Calculated properties

Within r²SCAN, averaged at 300 K, BiSiTe$_3$ (space group R$\bar{3}$, #148) is found to have a mean hole effective mass m$_h$* of 0.42 mₑ. Within r²SCAN, averaged at 300 K, BiKTe$_2$ (space group R$\bar{3}$m, #166) is found to have a mean hole effective mass m$_h$* of 1.39 mₑ. MnCaAsH (space group R$\bar{3}$m, #166) was studied in r²SCAN, averaged at 300 K, where its mean hole effective mass m$_h$* equals 0.73 mₑ. AgRb$_2$Br$_3$ (space group Pnma, #62) was studied in r²SCAN+rVV10, averaged at 300 K, where its mean hole effective mass m$_h$* equals 8.32 mₑ. Within r²SCAN, averaged at 300 K, SnInSeBr (space group P4/nmm, #129) is found to have a mean hole effective mass m$_h$* of 0.59 mₑ. TlAgMgCl6 (space group P312) was studied in r²SCAN, averaged at 300 K, where its mean hole effective mass m$_h$* equals 2.69 mₑ. Within r²SCAN+rVV10, averaged at 300 K, LaIn2I5 (space group P21/m) is found to have a mean hole effective mass m$_h$* of 0.52 mₑ. ZnLa$_2$O$_4$ (space group I4/mmm, #139) was studied in r²SCAN, averaged at 300 K, where its mean hole effective mass m$_h$* equals 0.71 mₑ. Within r²SCAN+D4, averaged at 300 K, silver bifluoride (space group P4/mmm, #123) is found to have a mean hole effective mass m$_h$* of 2.69 mₑ. Within r²SCAN, averaged at 300 K, Tl2ScInCl6 (space group Fm-3m) is found to have a mean hole effective mass m$_h$* of 0.686 mₑ. Experimentally, GaSe (P63/mmc) has a hole mass of 0.8 m_e (hexagonal, in the basal plane). 2H β-gallium selenide was studied in r²SCAN, averaged at 300 K, where its mean hole effective mass m$_h$* equals 0.35 mₑ. Within r²SCAN+rVV10, averaged at 300 K, bismuth sulfoiodide (space group P4/nmm, #129) is found to have a mean hole effective mass m$_h$* of 1.08 mₑ. lithium metasilicate (space group Cmc2$_1$, #36) was studied in a calculation of effective masses (r²SCAN on HSE06's structure, without spin-orbit coupling), where its mean hole effective mass m$_h$* equals 2.78 mₑ, its electron density-of-states effective mass equals 0.56 mₑ, its electron effective mass in the lightest direction equals 0.52 mₑ, its maximum directional electron effective mass equals 0.63 mₑ, its CB to CB+1 separation ΔE at the CBM k-point equals 3.53 eV and its hole DOS mass equals 4.90 mₑ. lithium hydrosulfide (space group R3m, #160) was studied in r²SCAN+rVV10, averaged at 300 K, where its mean hole effective mass m$_h$* equals 1.37 mₑ. Within r²SCAN+U, averaged at 300 K, In$_2$MnNiO$_6$ (space group R3, #146) is found to have a mean hole effective mass m$_h$* of 2.48 mₑ. Within r²SCAN, averaged at 300 K, Mn$_2$CaN$_2$ (space group P$\bar{3}$m1, #164) is found to have a mean hole effective mass m$_h$* of 0.75 mₑ. Within r²SCAN+rVV10, averaged at 300 K, NbSeS$_3$ (space group P$\bar{1}$, #2) is found to have a mean hole effective mass m$_h$* of 1.22 mₑ. Within r²SCAN, averaged at 300 K, BiLi$_7$O$_6$ (space group R3m, #160) is found to have a mean hole effective mass m$_h$* of 2.02 mₑ. Within r²SCAN, averaged at 300 K, barium disilicate (space group Pnma, #62) is found to have a mean hole effective mass m$_h$* of 4.24 mₑ. Within r²SCAN+rVV10, averaged at 300 K, CaGeAsBr$_3$ (space group P3m1, #156) is found to have a mean hole effective mass m$_h$* of 0.85 mₑ. Within r²SCAN+rVV10, averaged at 300 K, CrSb$_2$S$_4$I (space group C2/m, #12) is found to have a mean hole effective mass m$_h$* of 1.12 mₑ. Within r²SCAN, averaged at 300 K, MgCa$_2$Li$_6$O$_6$ (space group R$\bar{3}$, #148) is found to have a mean hole effective mass m$_h$* of 2.01 mₑ. PtSnS (space group Pca21) was studied in r²SCAN+rVV10, averaged at 300 K, where its mean hole effective mass m$_h$* equals 0.51 mₑ. Within r²SCAN, averaged at 300 K, MgZnSn2O6 (space group R3) is found to have a mean hole effective mass m$_h$* of 3.22 mₑ.